Calculated properties

We ran rev-vdW-DF2 on MoCl₄ adsorbed on B-precovered Mo(110) with 23.2 B atoms per nm² (1.12 nm² cell) (remark: an adsorbed state may be short-lived) and found that its shortest adsorbate-to-substrate Mo–B bond distance is 2.32 Å, its nearest-neighbour distance from adsorbate Mo to surface Mo is 3.13 Å, its shortest adsorbate-to-substrate Cl–B bond distance is 1.87 Å and its length of the longest Mo-Cl bond within the adsorbed species is 2.58 Å.